transition-state theory on HSE06-D3(BJ)//r2SCAN+rVV10 gives MoOCl4 adsorbed on Si0.5Ge0.5(100)-(2×1) slab with one H adsorbed on each atom of the surface dimers (1.22 nm² supercell, gas pressure 10 Pa) (remark: not checked against measurements; an electron probably moves on adsorption; its electronic state is in doubt; one random arrangement of the alloy) a log10 of the equilibrium site occupancy (fraction of sites) by the intact molecule at 250 °C, neglecting reactions of -3.7. transition-state theory on optB88-vdW//r2SCAN+rVV10 predicts that the reaction C2H3O2* → C2H3O* + O* at a full inhibitor layer of acetic acid (bound by AcOH → C2H3O2* + ½ H2; 7.4 per nm²) on clean W(110) surface (lateral cell area: 1.48 nm²) (remark: r2SCAN+rVV10 missed its lab check on layers' densities and losses; the products may lie far above their lowest places; with estimated vibrations) has a log10(k_rev/s⁻¹) at 250 °C of 11.0. HSE06-D3(BJ)//r2SCAN+rVV10 gives the reaction O-H* + Hf(NMe2)4 → O-Hf(NMe2)3* + HNMe2 (Hf(NMe2)4 = tetrakis(dimethylamido)hafnium) at a full inhibitor layer of isopropanol (bound by iPrOH + OH* → C3H7O* + H2O; 5.0 per nm²), less one molecule per cell, on amorphous HfO2 with 6.7 OH per nm² (1.19 nm² cell) (remark: not checked against measurements; one patch of a glass that a learned potential made) a saddle-point energy relative to the isolated reactants of 1.88 eV, a ΔE‡ (from the adsorbed state) of 2.63 eV, a shift of the transition-state energy by the inhibitor, inhibited less uninhibited surface, each at its best site of 3.93 eV, a reaction energy before product desorption, relative to the separated reactants of 1.16 eV and a reaction energy including product desorption, relative to the separated reactants of 0.91 eV. r2SCAN+rVV10 gives tetrakis(dimethylamido)hafnium adsorbed on a full inhibitor layer of pyridine (bound by pyridine → C5H4N* + H*; 2.0 per nm²) on amorphous MoO3 surface bearing 4.1 OH groups per square nanometer, a model of the native oxide on Mo metal (lateral cell area: 1.46 nm²) (remark: not checked against measurements; one patch of a glass that a learned potential made) an energy of molecular adsorption, with negative values meaning bound of -1.04 eV. r2SCAN+rVV10 predicts that the reaction N-H* + Hf(NMe2)4 → N-Hf(NMe2)3* + HNMe2 (Hf(NMe2)4 = tetrakis(dimethylamido)hafnium) at a full inhibitor layer of phenol (bound by phenol → C6H5O* + H*; 1.7 per nm²) on amorphous Si3N4 with surface densities of 4.3 NH2 and 4.3 NH per nm² (lateral cell area: 1.16 nm²) (remark: not checked against measurements; its edge-sharing tetrahedra may be unusually reactive; one patch of a glass that a learned potential made; the slab has a lower form) has a saddle-point energy relative to the isolated reactants of -0.26 eV, a ΔE‡ (from the adsorbed state) of 0.87 eV, a shift of the transition-state energy by the inhibitor, inhibited less uninhibited surface, each at its best site of 0.65 eV, a reaction energy before product desorption, relative to the separated reactants of -0.82 eV and a reaction energy including product desorption, relative to the separated reactants of -0.95 eV. transition-state theory on optB88-vdW//r2SCAN+rVV10 gives bis(cyclopentadienyl)cobalt adsorbed on a full inhibitor layer of bis(dimethylamino)dimethylsilane (bound by SiMe2(NMe2)2 → SiC6H17N2* + ½ H2; 1.9 per nm²), less one molecule per cell, on clean Ru(0001) surface (1.57 nm² supercell, gas pressure 10 Pa) (remark: not checked against measurements; with estimated vibrations) a log10 of the equilibrium site occupancy (fraction of sites) by the intact molecule at 250 °C, neglecting reactions of -3.0. transition-state theory on optB88-vdW//r2SCAN+rVV10 predicts that (cyclopentadienyl)tris(dimethylamido)zirconium adsorbed on a full inhibitor layer of aniline (bound by aniline → C6H6N* + ½ H2; 4.5 per nm²) on TiN (100), bare (1.78 nm² supercell, gas pressure 10 Pa) (remark: not checked against measurements; its electronic state is in doubt; with estimated vibrations) has a log10 of the equilibrium site occupancy (fraction of sites) by the intact molecule at 250 °C, neglecting reactions of -8.3. ωB97M-V//r2SCAN+rVV10 gives the reaction N-H* + MoOCl4 → N-MoCl4(OH)* on α-cristobalite SiO2(101) with a surface NH2 density of 4.9 nm⁻² (lateral cell area: 1.63 nm²) (remark: r2SCAN+rVV10 missed its lab check on barriers; other bonds change too; the saddle may be that of another motion; the slab has a lower form; the surface is metastable, as it has a lower form) a saddle-point energy relative to the isolated reactants of 0.50 eV.